Computed values

Ti3Pd12Ag [P4/mmm] | DFT-r2SCAN | unscreened Drude ħω_p: 3.59 eV | smallest principal Drude plasma energy ħω_p: 2.59 eV | lowest plasmon energy: 8.68 eV | −Re(ε)/Im(ε) at a wavelength of 633 nm: 0.14 | absorptance averaged over the solar spectrum in the opaque limit: 37 % | visible transmittance T$_{vis}$ at a film thickness of 10 nm: 12 %